We ran transition-state theory on optB88-vdW//r²SCAN+rVV10 (no better than guessing on published processes) on the initial uptake of bis(2,4-dimethylpentadienyl)ruthenium with no inhibitor on clean W(110) surface versus an a-SiO2 surface with 4.1 OH groups per nm² (P_prec = 10 Pa) (remark: r2SCAN+rVV10 missed its lab check on sticking probabilities; first steps on ideal surfaces, not a film's selectivity; one patch of a glass that a learned potential made; the limits are for a further step that takes 1 s or no time; the slab has a lower form; this approach missed its lab check on selectivity; uptake on SiO2 is rough; uptake on W(110) may be too high) and found that its minimum log10 ratio of the uptake rate on W(110) to that on SiO2 at 150 °C is 0.0 and its upper limit of log10(R_W(110)/R_SiO2) for uptake at 150 °C is 6.0. When Mo((CH3)3CN) adsorbed on Si-terminated tetragonal MoSi2(112) is calculated with r²SCAN+rVV10//rev-vdW-DF2 (remark: the same calculation in rev-vdW-DF2 missed its lab check), the formation energy relative to Mo(s), CH4(g), NH3(g) and H2(g) is 2.38 eV. When a free-standing (111) film of 5 cation layers cut from polar orthorhombic (Pca21) HfO2 (polar axis c, with 2 × (F⁻ added on the positive face and O replaced by F on the negative face) per 45 Å² cell) is calculated with r²SCAN+rVV10 (remark: not checked against measurements), the mean QTAIM charge of the cations in cation plane 1 from the surface at the positive end of the polarization is 2.66 e, the mean QTAIM charge of the cations in cation plane 2 from the surface at the positive end of the polarization is 2.66 e, the mean QTAIM charge of the cations in cation plane 3 from the surface at the positive end of the polarization is 2.66 e, the mean QTAIM charge of the cations in cation plane 4 from the surface at the positive end of the polarization is 2.66 e and the mean QTAIM charge of the cations in cation plane 5 from the surface at the positive end of the polarization is 2.66 e. We ran HISS on a C dangling bond (three Si back bonds) near the interface of SiO2 with the polar faces of 4H-SiC (0.8 Å into the 4H-SiC from interface 2, the C face, (000-1), of 4H-SiC against SiO2, total charge 0, reaction: among the atoms of C• + HCl, a step that breaks Cl-H and forms Si-Cl and O-H) (remark: one path at one site in one model; a more direct path may be much lower; not checked against measurements) and found that its E_TS − E(DB⁰) − E(HCl, gas) is 2.00 eV. We ran r²SCAN with semicore states on a Ga atom (bonded to 4 O at 1.79 to 1.90 Å) (the higher in coupling of 2 such) in low-density non-crystalline InGaZnO4 (mass density 5.24 g/cm³) (defect-free, melt-quenched sample 3) (remark: such values missed their lab check; a learned potential made the glass) and found that its ⁷¹Ga NMR quadrupolar coupling parameter C_Q is 16.1 MHz. When the reaction CH2CH* → CH2C* + H* on Ru(0001) is calculated with harmonic transition-state theory on optB88-vdW//rev-vdW-DF2 (remark: the same calculation in rev-vdW-DF2 missed its lab check on barriers), the lg(k_fwd/s⁻¹) at 200 °C is 12.5, the lg(k_fwd/s⁻¹) at 300 °C is 12.7, the lg(k_fwd/s⁻¹) at 400 °C is 12.8 and the base-10 logarithm of the per-site reverse rate constant in s⁻¹ at 300 °C and unit coverages is 7.7. We ran r²SCAN on H segregant at the N-terminated Ir(111)/WC-type TaN(0001) coincidence interface (most stable interstitial site, one solute atom per 1.02 nm², matched at 16:13 surface cells, rotated by 13.9°, TaN strained by 2.7% and 2.7%) (remark: not checked against measurements; an idealized interface, with no sites tried inside the TaN) and found that its solute binding energy relative to an interstitial site in bulk Ir, negative if bound is -1.24 eV. We ran HSE on a Si atom (bonded to 4 O at 1.61 to 1.66 Å; 0.5 Å into the amorphous La2O3 from the interface) in a stack of a-La2O3/a-SiO2 stack (remark: one small model of the interface) and found that its IAO partial charge on Si in the ground state is 1.69 e. We ran rev-vdW-DF2 on the band of the Si-H stretch of SiH bonded to Ge and two Si (one mode per cell) at the reacting site after the step Si2H6(g) → Si2H5* + H* (at the two atoms of one dimer (bare Si and bare Ge)) on otherwise hydrogen-saturated 2×1 silicon (001) surface (cell area 2.4 nm²) (remark: the product may have lower forms) and found that its mean bond length ⟨r⟩ of the stretching bonds is 1.506 angstrom. When an ordered monolayer of the amine C18H39N (R-NH2 → RNH2*, R = octadecyl) on bare α-Al2O3(0001) is calculated with r²SCAN+rVV10 on rev-vdW-DF2 geometries (remark: not checked against measurements; a small difference, which magnifies errors), the grafting energy per additional molecule between grafting densities of 2.56 and 3.41 nm⁻² (negative = favourable) is -3.1 eV and the grafting energy per additional molecule between grafting densities of 3.41 and 5.11 nm⁻² (negative = favourable) is -2.1 eV. We ran GGA-PBEsol on Ta substituting for Al at the Σ5 (210)[001] symmetric tilt grain boundary in L1_2-Al3Sc (solute concentration at the boundary of 1 atom/1.12 nm²) (remark: not checked against measurements) and found that its E_seg at the most stable segregation site, relative to a substitutional site in bulk Al3Sc (negative if bound) is -0.68 eV. When the gas-phase dissociative ionization e⁻ + WF6(PMe3) → WF6 + PMe3⁺ + 2 e⁻ is calculated with B2GP-PLYP-D3(BJ)//ωB97X-D3(BJ) (remark: not checked against measurements), the 0 K thermochemical limit for the reaction is 8.39 eV. We ran r²SCAN+rVV10 on the reaction [C4H9O3P]H* + Hf(NMe2)4 → [C4H9O3P]Hf(NMe2)3* + HNMe2 (Hf(NMe2)4 = tetrakis(dimethylamido)hafnium) at a full inhibitor layer of butylphosphonic acid (bound by BuPO3H2 + OH* → PC4H10O3* + H2O; 4.7 per nm²), less one molecule per cell, on a-Ta2O5 (4.7 OH/nm²) (1.27 nm² supercell) (remark: one patch of a glass that a learned potential made; the reference layer relaxed to a lower form; the slab has a lower form) and found that its Bader partial charge on the reacting O atom in the transition-state structure is -1.49 e, its Bader partial charge on the reacting H atom in the transition-state structure is 0.60 e, its Bader partial charge on the reacting Hf atom in the transition-state structure is 2.40 e and its Bader partial charge on the reacting N atom in the transition-state structure is -1.26 e. When the gas-phase reaction SO2Cl2 → SO2Cl + Cl is calculated with CCSD(T)//PBE0-D3(BJ) (remark: not checked against measurements), the bond-breaking enthalpy at 298 K is 245.4 kJ/mol. When interstitial hafnium close to the interface of m-HfO2(001) with amorphous SiO2 (z = 1.1 Å into a-SiO2 (z = 0 at interface 2), nearest bonded atoms 5 O at q = +4 and 6 O at q = -2) is calculated with HSE (remark: one site in one model; the defect moves or rebonds away from this site), the net spin moment, q = -1 is 1 Bohr magnetons, the nearest-neighbor distance of the Hf atom, to O, charge state -1 is 1.949 angstrom, the IAO charge of the Hf atom, charge state -1 is 1.59 e and the peak single-atom spin from Hirshfeld population analysis, on Si, in the -1 charge state is 0.45 Bohr magnetons. When a C atom (in C5HF6O2; bonded to 3 F and C; one of 2 alike) of reacted hexafluoroacetylacetone (enol) (split into C5HF6O2 (on Zr) and H (on O)) on hydroxylated (-111) face of monoclinic-phase ZrO2 bearing 4.5 bridging OH groups per square nanometer (adsorbate coverage of 0.75 per nm²) is calculated with r²SCAN+rVV10 (remark: other products may be lower), the r(C-F) is 1.34 angstrom, the bond distance R(C–C) is 1.55 angstrom and the vertical distance above the highest heavy atom of the adsorbate-free surface is 2.4 angstrom.